Computed values

Within DFT (r2SCAN), Al7Pt4Sn (P-43m) is found to have a bulk modulus of 141 GPa.
Within HSE12, AsSbSr4 (P4/mmm) is found to have a bulk modulus of 32 GPa.